First-principles data

PBEsol gives ScHfN2 (space group R-3m) a lowest optical phonon at the zone centre (negative if imaginary) of 186.6 cm⁻¹. HSEsol gives the (010) Zr2Mo3Ge4 surface (space group P2_1/c) (10.2 Å thick) a density of states within about 0.2 eV of the Fermi level of 0.401 states/eV per atom.